{"compound": "bare (110)-oriented tantalum surface", "system": "surface Ta atom (bonded to 10 Ta, and to O of the adsorbate; 0.1 Å above the adsorbate-free surface's top heavy atom) beside reacted AlMe2(OiPr) (split into C5H12AlO (on Ta) and H (on Ta)), adsorbed at a surface density of 0.81 × 10¹⁴ per cm²", "method": "r2SCAN ΔSCF on r2SCAN+rVV10 geometries", "remark": "its lab check passed, but had no case like this; other products may be lower", "Ta 4f7/2 BE (vs. E_F, one-point calibration to experiment) [eV]": 22.12, "Ta 4f7/2 relative binding energy (substrate line set to zero) [eV]": 0.55, "initial-state term of ΔE_B(Ta 4f7/2) relative to the substrate line [eV]": 0.65, "relaxation contribution to the Ta 4f7/2 chemical shift with respect to the substrate peak [eV]": -0.10}